* substrate-free film of 7 cation planes cut parallel to (110) from a halite-type MgO crystal (Fm-3m), unpassivated: one-shot HSE06 on r²SCAN+rVV10 orbitals and geometries (remark: this method missed its lab check; the k-mesh can miss a band edge) ionisation energy from the bulk band edge (mean of both faces) 6.68 eV
* beta-silicon nitride, Y dopant on a Si site, charge-state-specific ground-state geometry: hybrid DFT (HSE06) (remark: the supercell may bias an open shell's anisotropy; not checked against measurements) ΔE^f (q = 0, hydrostatic, ΔV/V0 = -1.5%) 416 meV, ΔE^f (q = 0, hydrostatic, ΔV/V0 = +1.5%) -413 meV, strain-induced shift in formation energy under +2% in-plane biaxial strain on (001), charge state q = 0 -892 meV, strain-induced shift in formation energy for the lowest-energy defect orientation, uniaxial stress along [100], -1% strain, q = 0 52 meV, strain-induced shift in formation energy for the lowest-energy defect orientation, uniaxial stress along [100], +1% strain, q = 0 -214 meV
* the aqueous cleavage of the Si-Si bond of Si(SiH3)(NH2)(OH)-SiH3 (a cluster model of silicon with nitrogen) by OH⁻, 3 further explicit waters, etchant at 1 mol/L, associative path: ωB97M-V/C-PCM//B3LYP-D4 (remark: this method missed its lab check) Δ‡G at 25 °C (greatest increase from the reactants or any preceding local minimum) 44.4 kJ/mol, log10 of the Eyring rate constant per bond (s⁻¹) at 25 °C and 1 M etchant 5.0
* SiIOH adsorbed on Si-terminated Mo5Si3(110): rev-vdW-DF2 sum of net atomic Bader charges over the adsorbate -0.19 e, work function shift on adsorption at 1 adsorbate per 1.01 nm² -0.01 eV, ω_max of the adsorbate (harmonic) 3705 cm⁻¹
* Si-terminated NbSi2(10-12) with one Nb atom 0.7 Å below the surface replaced by Al: BEEF-vdW on rescaled rev-vdW-DF2 geometries (remark: the same calculation in rev-vdW-DF2 missed its lab check on pure metals) ΔE_sub (Al from Al(s), Nb to Nb(s)) 1.42 eV, segregation energy relative to the equivalent site 4.1 Å below the surface (negative if this site is favored) -1.66 eV
* wurtzite GaN in P63mc, interstitial Mo: hybrid DFT (HSE06) (remark: a lower state may be missing; a further charge may be stable; this method missed its lab check) q_max (stable charge states) 4 e, minimum stable charge q_min 0.00 e
* GaAs in F-43m, in compression along [110], other stresses relaxed: DFT (r2SCAN) (remark: past the first instability in r2SCAN) min. phonon freq. (16% compressive strain, small-supercell q-points, excl. Γ acoustic modes, imaginary if < 0) 0.80 THz
* amorphous In-Ga-Zn oxide (In:Ga:Zn = 2:1:1), In atom (bonded to 5 O; 3.81 Å from the defect) at an O vacancy (charge +2; the missing O was bonded to 3 In and 1 Zn; nearest metals In at 2.4 Å, Zn at 2.5 Å, In at 2.6 Å, In at 2.6 Å and In at 3.4 Å): LAK on r²SCAN geometries (remark: such values missed their lab check, which had only other elements; a learned potential made the glass) C_Q(¹¹⁵In) -178 MHz
* zinc-blende SiGe, vacancy–H complex (V(Si)–H(i)), an ordered alloy, charge +1, atom: Ge with 3 Si at 2.38 to 2.42 Å, 2.3 Å from the defect: DFT (r2SCAN) (remark: leaves out electrons in basins with no nucleus) net Bader charge on Ge in the ground state -0.24 e
* amorphous In-Ga-Zn oxide (In:Ga:Zn = 1:4:1), O atom (neighbours Ga at 1.81 Å (which has 3 O), Ga at 1.92 Å (6 O), Ga at 1.94 Å (5 O); 3.24 Å from the defect) at an O vacancy (charge +1; the missing O was bonded to 1 In, 2 Ga and 1 Zn; nearest metals Ga at 1.7 Å, Zn at 2.0 Å, Ga at 2.3 Å, In at 2.4 Å and Ga at 3.5 Å): HSE06 on r²SCAN geometries (remark: a learned potential made the glass; this form is never the stable one in HSE06) s-orbital spin population in the atom's PAW sphere 0.003 electrons, np↑ − np↓ within the atomic PAW sphere 0.043 electrons
* Si-Ge bond oxidation in an aqueous medium with H2O2 as the oxidizing agent (SiGe represented by a SiH2F-GeH3 cluster), reactants plus 3 explicit H2O, etchant conc. 1 M, multistep oxidative route: PBE0-D3(BJ)/SMD//B3LYP-D4 (remark: this method missed its lab check; the change with temperature is unreliable; ωB97M-V's barriers for Ge and SiGe are far above those from measured etch rates) log10 of the Eyring rate constant per bond (s⁻¹) at 80 °C and 1 M etchant 1.4
* elementary step CH2CHCCH2O* + O* → CHCHCCH2O* + OH* on Ru(10-15): optB88-vdW//rev-vdW-DF2 (remark: the same calculation in rev-vdW-DF2 missed its lab check) activation energy Ea (reference: reactants adsorbed separately) 1.49 eV
* diamond cubic Si in Fd-3m, Sn on Si's site next to interstitial C, charge -1, spin 1/2, about Cs symmetry, nucleus: C with 3 Si at 1.76 to 1.79 Å, part of the defect, 1.76 Å from the atom with the most spin: r²SCAN on HSE06 geometries (remark: probably depends on the cell's size) atomic spin population (Voronoi partitioning) 0.008 electrons
* α-cristobalite SiO2(101) surface with 4.9 single silanols/nm², etch step (*NH)(*O)2SiF + HF(g) + HF(g) → (*NH)(*O)SiF2 + *OH + HF(g) (HF breaking the Si-O back bond, with a second HF as the proton's relay; NH in place of one of the site's O neighbours), 1.63 nm² supercell: HSE06-D3(BJ)//r²SCAN+rVV10 with a CCSD(T) cluster correction (remark: r2SCAN+rVV10 missed its lab check on barriers; a higher saddle may lie on the way) reaction barrier measured from the adsorbed initial state 1.72 eV, TS energy relative to isolated reactants 0.55 eV, activation energy of the reverse reaction starting from the adsorbed products 0.76 eV
* Mg/Mo co-substituted wurtzite AlN with cation-site fractions of 12.5% Mg and 4.17% Mo, zero pressure, one Al40Mg6Mo2N48 SQS: r²SCAN+rVV10 volumetric mass density 3.356 g/cm3, effective polar phonon frequency perpendicular to c 626 cm⁻¹, effective IR-active phonon frequency for E ∥ c 549 cm⁻¹
* α-alumina, Co at an interstitial site, total magnetic moment 1 μB for q = 0 and 0 μB for q = -1: HISS (remark: one charge is never the lowest (negative U); a lower electronic state was found; such values missed their lab check) E(q = 0, Req of q = -1) − E(q = 0, Req of q = 0) 2.00 eV, E(q = -1, Req of q = 0) − E(q = -1, Req of q = -1) 2.25 eV